Fe2NaF7 [C2/c]
functional: r²SCAN+U
V/N: 14.2 Å³ per atom

LaLuCl6 [P312]
functional: r²SCAN0
V/N: 35.0 Å³ per atom

BiAcRa2O6 [C2/m]
functional: r2SCAN
V/N: 18.3 Å³ per atom

LaBa3As3 [R3c]
functional: r²SCAN+rVV10
V/N: 33.0 Å³ per atom